Computed values

Formula	Symmetry	Case	Method	Remark	Result
tetragonal ordered In0.4Ga0.6As	I-4m2	(100) slab, 8.2 Å thick film	PBEsol	-	surface energy σ 0.61 J/m2
trigonal NbMoN2	P3m1	substitutional Ta impurity at the Nb site (Ta_Nb) (site 2 of 2), sublattice concentration 1/8	LDA	-	density of states N(E) averaged over approximately EF ± 0.4 eV 0.328 states/eV per atom
Zr4C3N	R-3m	B substituting for C (site 2 of 2), 1 in 12	r²SCAN	-	density of states N(E) averaged over approximately EF ± 0.4 eV 0.158 states/eV per atom
rutile germanium dioxide	-	(100) slab, 11.2 Å thick film	LAK	doubtful: it includes the strain energy of another functional's geometry	surface energy σ 1.24 J/m2